Computed values

LaPd8Cu4 in C2/m, neutral Pd interstitial, 26-atom cell; r2SCAN meta-GGA; DOS within ~0.4 eV of E_F 0.594 states/eV per atom
rhombohedral ScInTe2 in R-3m, rhombohedral; HSE06 hybrid DFT (remark: doubtful: it includes the strain energy of another functional's geometry); ΔE_f -1.0 eV atom⁻¹
GeAs2Te4 in R-3m, Pd substituting for Te (3-fold site), 1 in 16; r2SCAN+rVV10; lattice parameter a 4.104 angstrom; cell parameter along the c axis 38.43 angstrom; average nearest-neighbor distance at the 3-coordinate dopant site 2.584 angstrom; volume change per atom -4.122 %
tetragonal SrScAs in I4/mmm, tetragonal, (100) face, 8.7 Å film; BEEF-vdW; DOS within ~0.2 eV of E_F 1.042 states/eV per atom
orthorhombic CuGe2As3 in Imm2, orthorhombic; r2SCAN meta-GGA; ΔE_f -0.1 eV atom⁻¹
CoPdGe4 in R-3m, neutral H interstitial, 24-atom cell; GGA-PBEsol (remark: doubtful: it relaxed to a cell whose proportions differ from the given one's by over 8%); DOS within ~0.4 eV of E_F 0.368 states/eV per atom
hexagonal Ti2Nb3CN4 in P-6m2, hexagonal, neutral C self-interstitial, 40-atom cell; BLYP; DOS within ~0.4 eV of E_F 0.424 states/eV per atom
orthorhombic MgZrN2 in Pnma, orthorhombic, (100) face, 9.6 Å film; DFT-LDA; electron affinity (EA) 2.8 eV
Ga12Sn3Sb6Te2S in Fmm2; HSE06 hybrid DFT; average volume per atom 29 Å^3/atom
CuSnBi in F-43m, Sb substituting for Sn, 1 in 8; GGA-PBEsol; ΔE_sub 0.2 eV
orthorhombic Ba2In2AsP in Pmn21, orthorhombic; SevenNet-0 (machine-learned potential); VRH shear modulus G 12.55 GPa; aggregate Young's modulus Y (VRH) 33.08 GPa; highest Γ-point phonon frequency of the simulation cell 185.5 cm^-1; formation energy referenced to the Pnma phases of BaInP and BaInAs 1.305 meV per atom; Hill-averaged Poisson ratio 0.318; longitudinal wave speed c_L in a polycrystal 3.006 km/s
tetragonal YSc2Sb3 in I4/mmm, tetragonal, (100) face, 6.3 Å film; HSE06 hybrid DFT; vacuum work function 4.1 eV